At the r2SCAN+rVV10 level, a free-standing (001) slab of polar orthorhombic (Pca21) HfO$_{2}$ with 6 cation layers (polar axis c, 1×2 cell, with 2 × (OH⁻ added on the positive face and H⁺ added on the negative face), doped with 1 N for O and 1 F for O per 52 Å² cell, dopants in the outermost cation layer at the polarization's positive face) (remark: not checked against measurements; includes a lasting rearrangement of the host) shows a mean number of cations bound to F of 2, a mean distance from F to its bonded neighbours of 2.120 angstrom, an average q$_{Bader}$(F) of -0.77 e, a mean number of cations bound to NH2 of 2, a mean bond length of NH2 of 2.25 Å and a mean Bader charge of NH2 of -0.60 e.